Computed values

Crystal & Space group & Case & Method & Remark & Result \\
\hline
GeO8Si2Sn & P2/m & neutral Ge vacancy, 48-atom cell & PBEsol & doubtful: the moment doesn't fit the electron count, so bands are partly filled on this k-mesh & total magnetization of the cell 3.441 Bohr magnetons; largest local spin magnetic moment μ_spin 0.366 Bohr magnetons \\
LiNbO3-type MgTiO3 & R3c & P substituting for Mg, 1 in 8 & PBEsol & - & total magnetization of the cell 1 Bohr magnetons; largest local spin magnetic moment μ_spin 0.178 Bohr magnetons \\
Cd6S5Se & P1 & As substituting for S (site 2 of 3), 1 in 15 & r2SCAN+rVV10 & - & total magnetization of the cell 1 Bohr magnetons; largest local spin magnetic moment μ_spin 0.362 Bohr magnetons \\
CeHRuSi & P4/nmm & neutral Si vacancy, 32-atom cell & N12 & - & total magnetization of the cell 5.642 Bohr magnetons; largest local spin magnetic moment μ_spin 0.777 Bohr magnetons \\
zinc titanium nitride ZnTiN2 & Pna2_1 & substitutional In impurity at the Ti site, 1 in 8 & mBEEF & - & total magnetization of the cell 1 Bohr magnetons; largest local spin magnetic moment μ_spin 0.108 Bohr magnetons \\
BaSr2ZnF8 & P2/m & neutral Sr vacancy, 36-atom cell & r2SCAN+rVV10 & - & total magnetization of the cell 2 Bohr magnetons; largest local spin magnetic moment μ_spin 0.174 Bohr magnetons \\
sodium thallium aluminum fluoride NaTl2AlF6 & Fm-3m & substitutional Hg impurity at the Tl site, 1 in 8 & r2SCAN+D3(BJ) & - & total magnetization of the cell 1 Bohr magnetons; largest local spin magnetic moment μ_spin 0.555 Bohr magnetons \\
Ca2Ta2O7 & Fd-3m & Au substituting for Ca, 1 in 8 & vdW-DF-cx & - & total magnetization of the cell 1 Bohr magnetons; largest local spin magnetic moment μ_spin 0.521 Bohr magnetons \\
ScBi3O6 & P21/c & Hf substituting for Bi (6-fold site), 1 in 12 & GAM & - & total magnetization of the cell 1 Bohr magnetons; largest local spin magnetic moment μ_spin 0.379 Bohr magnetons \\
Cd3Zn4S3Te4 & R3m & Bi substituting for Te (next to 1 Cd and 3 Zn), 1 in 12 & WC & doubtful & total magnetization of the cell 0.062 Bohr magnetons; largest local spin magnetic moment μ_spin 0.011 Bohr magnetons \\
trirutile-type Bi2MgO6 & - & substitutional Au impurity at the Mg site, 1 in 4 & r2SCAN & doubtful & total magnetization of the cell 1.036 Bohr magnetons \\
CuGaO4Si & I2_12_12_1 & substitutional Sb impurity at the Si site, 1 in 4 & r2SCAN & - & total magnetization of the cell 1 Bohr magnetons; largest local spin magnetic moment μ_spin 0.409 Bohr magnetons \\